| Compound | Symmetry | System | Theory | Remark | Result |
|---|---|---|---|---|---|
| H4Mg3O5 | P-3m1 | bismuth-for-magnesium substitution (site 1 of 2), 1-in-12 replacement | DFT (PBEsol) | - | total spin magnetic moment of the cell 0.938 μ_B; maximum atom-resolved spin moment 0.711 μ_B |
| AlInLi2S4 | I-4 | neutral lithium monovacancy (site 2 of 2), 32-atom simulation cell | DFT (PBE) | - | total spin magnetic moment of the cell 1 μ_B; maximum atom-resolved spin moment 0.223 μ_B |
| Ba2LaRuO6 | R-3 | Ir substituting for Ru, 14.3% Ir | DFT (PBEsol) | doubtful: the moment doesn't fit the electron count, so bands are partly filled on this k-mesh | total spin magnetic moment of the cell 15.6 μ_B; maximum atom-resolved spin moment 1.454 μ_B |
| FLi | I4/mmm | neutral interstitial hydrogen atom, biaxially strained by +0.5% in the (001) plane, cell of 32 atoms | DFT-LDA | - | total spin magnetic moment of the cell 1 μ_B; maximum atom-resolved spin moment 0.377 μ_B |
| w-BN | - | neutral boron monovacancy, 36-atom simulation cell | PBE+D3 | doubtful: the moment doesn't fit the electron count, so bands are partly filled on this k-mesh | total spin magnetic moment of the cell 1.875 μ_B; maximum atom-resolved spin moment 0.589 μ_B |
| YLuTa2O8 | P2 | Ti substituting for Ta (site 2 of 2), 1 in 4 | WC | - | total spin magnetic moment of the cell 0.951 μ_B; maximum atom-resolved spin moment 0.121 μ_B |
| orthorhombic BaH2 | - | yttrium-for-barium substitution, 1-in-8 replacement | r2SCAN meta-GGA | doubtful | total spin magnetic moment of the cell 0.998 μ_B |
| C2Na2Pt | P-3m1 | neutral carbon monovacancy, 30-atom simulation cell | DFT (PBE) | - | total spin magnetic moment of the cell 2 μ_B; maximum atom-resolved spin moment 0.544 μ_B |
| CdInGaO4 | Imma | neutral In vacancy, 28-atom cell | DFT (PBE) | - | total spin magnetic moment of the cell 2.999 μ_B; maximum atom-resolved spin moment 0.350 μ_B |
| N6Nb5Ta | Pmm2 | hafnium-for-niobium substitution (site 3 of 3), x_Hf = 10% | HSE06 hybrid DFT | doubtful | total spin magnetic moment of the cell 0.000 μ_B; maximum atom-resolved spin moment 0.000 μ_B |
| GeHfO8TiZr | Pm | nitrogen-for-oxygen substitution (next to 1 Hf and 2 Ti), x_N = 12.5% | LAK | - | total spin magnetic moment of the cell 1 μ_B; maximum atom-resolved spin moment 0.589 μ_B |
| Hf3N8Si3 | R3 | neutral nitrogen monovacancy (next to 2 Si), 28-atom simulation cell | DFT (PBE) | - | total spin magnetic moment of the cell 0.999 μ_B; maximum atom-resolved spin moment 0.098 μ_B |
| 3R-MoTe2 | R3m | iron-for-molybdenum substitution, x_Fe = 8.33% | rev-vdW-DF2 | - | total spin magnetic moment of the cell 1.999 μ_B; maximum atom-resolved spin moment 1.427 μ_B |
| N2SiZn | P3m1 | neutral nitrogen monovacancy (next to 1 Si), (0001) biaxial strain ε = -0.75% (indexed on the ordered crystal's axes), 36 atoms per cell | DFT-LDA | - | total spin magnetic moment of the cell 0.969 μ_B; maximum atom-resolved spin moment 0.272 μ_B |
| 6H-SZn | P63mc | neutral zinc monovacancy (site 2 of 3), 36-atom simulation cell | DFT-LDA | doubtful | total spin magnetic moment of the cell 0.111 μ_B; maximum atom-resolved spin moment 0.016 μ_B |
| AlSb | P3m1 | neutral aluminum on the antimony site, biaxially strained by +1% in the (0001) plane, cell of 36 atoms | DFT (PBE) | doubtful: the moment doesn't fit the electron count, so bands are partly filled on this k-mesh | total spin magnetic moment of the cell 0.728 μ_B; maximum atom-resolved spin moment 0.046 μ_B |